Calculated properties

r2SCAN+rVV10 run on bare Cr2O3(01-12), top Cr atom (originally bonded to 5 O) carrying 2 acac (the surface has 2 H on its O atoms), 1.32 nm² cell (remark: a state may be metastable; crowded by its periodic images) finished: q_Bader(Cr) = 1.89 e, net Bader charge of all ligands = -1.27 e, displacement of the Cr atom away from the surface = 1.26 Å, shortest surface bond of the Cr atom = 1.95 Å, no. of Cr-surface bonds left = 3
r2SCAN+rVV10 run on orthorhombic GeSe, chromium interstitial finished: QTAIM charge of the Cr atom with the defect in the +2 charge state = 0.97 e, QTAIM charge of the Cr atom with the defect in the +1 charge state = 0.87 e, QTAIM charge of the Cr atom with the defect in the 0 charge state = 0.88 e
r2SCAN+rVV10 run on 2H-WSe2 in P63/mmc, interstitial Cr finished: QTAIM charge of the Cr atom with the defect in the +2 charge state = 1.16 e, QTAIM charge of the Cr atom with the defect in the +1 charge state = 0.97 e
r2SCAN run on hafnium zirconium oxide (HfZrO4) in P2_1, #4, chromium atom occupying a zirconium lattice site, alloy with ordered site occupancies (remark: this charge state isn't settled) finished: QTAIM charge of the Cr atom with the defect in the +2 charge state = 2.28 e, QTAIM charge of the Cr atom with the defect in the +1 charge state = 2.18 e, QTAIM charge of the Cr atom with the defect in the 0 charge state = 2.07 e, QTAIM charge of the Cr atom with the defect in the -1 charge state = 1.88 e, QTAIM charge of the Cr atom with the defect in the -2 charge state = 1.51 e, QTAIM charge of the Cr atom with the defect in the -4 charge state = 0.99 e
r2SCAN run on monoclinic ZrO2 in P2_1/c, #14, chromium interstitial (remark: this charge state isn't settled) finished: QTAIM charge of the Cr atom with the defect in the -1 charge state = 0.89 e
r2SCAN run on B20 RuSi, chromium interstitial (remark: this charge state isn't settled) finished: QTAIM charge of the Cr atom with the defect in the +2 charge state = 0.13 e
r2SCAN run on tetragonal BaTiO3 in P4mm, interstitial Cr (remark: the perfect host is probably unstable at 0 K) finished: QTAIM charge of the Cr atom with the defect in the +6 charge state = 2.09 e, QTAIM charge of the Cr atom with the defect in the +5 charge state = 2.00 e, QTAIM charge of the Cr atom with the defect in the +4 charge state = 1.86 e, QTAIM charge of the Cr atom with the defect in the +3 charge state = 1.66 e, QTAIM charge of the Cr atom with the defect in the +2 charge state = 1.37 e
r2SCAN+rVV10 run on wurtzite CdS in P63mc, interstitial Cr finished: QTAIM charge of the Cr atom with the defect in the +3 charge state = 1.43 e, QTAIM charge of the Cr atom with the defect in the +2 charge state = 1.23 e, QTAIM charge of the Cr atom with the defect in the +1 charge state = 0.83 e
r2SCAN run on 4H-SiC in P6_3mc, #186, chromium atom occupying a silicon lattice site, 2b site, CN = 4 (C), d_avg = 1.89 Å finished: QTAIM charge of the Cr atom with the defect in the +2 charge state = 1.50 e, QTAIM charge of the Cr atom with the defect in the +1 charge state = 1.48 e, QTAIM charge of the Cr atom with the defect in the 0 charge state = 1.43 e, QTAIM charge of the Cr atom with the defect in the -1 charge state = 1.35 e
r2SCAN run on lead zirconium titanium oxide (Pb2ZrTiO6) in R3m, #160, chromium atom occupying a zirconium lattice site finished: QTAIM charge of the Cr atom with the defect in the +2 charge state = 2.23 e, QTAIM charge of the Cr atom with the defect in the +1 charge state = 2.15 e, QTAIM charge of the Cr atom with the defect in the 0 charge state = 2.04 e, QTAIM charge of the Cr atom with the defect in the -1 charge state = 1.84 e
r2SCAN run on Ge, chromium interstitial finished: QTAIM charge of the Cr atom with the defect in the +1 charge state = 0.77 e
r2SCAN run on indium nitride (InN), chromium interstitial finished: QTAIM charge of the Cr atom with the defect in the +3 charge state = 1.32 e
r2SCAN run on gallium nitride (GaN), chromium atom occupying a gallium lattice site finished: QTAIM charge of the Cr atom with the defect in the +3 charge state = 1.90 e, QTAIM charge of the Cr atom with the defect in the +2 charge state = 1.83 e, QTAIM charge of the Cr atom with the defect in the +1 charge state = 1.75 e, QTAIM charge of the Cr atom with the defect in the 0 charge state = 1.60 e
r2SCAN+rVV10 run on indium phosphide (InP), chromium atom occupying an indium lattice site finished: QTAIM charge of the Cr atom with the defect in the +1 charge state = 1.14 e, QTAIM charge of the Cr atom with the defect in the 0 charge state = 1.12 e, QTAIM charge of the Cr atom with the defect in the -1 charge state = 1.02 e
r2SCAN+rVV10 run on indium arsenide (InAs), chromium atom occupying an indium lattice site finished: QTAIM charge of the Cr atom with the defect in the +1 charge state = 1.04 e, QTAIM charge of the Cr atom with the defect in the 0 charge state = 1.02 e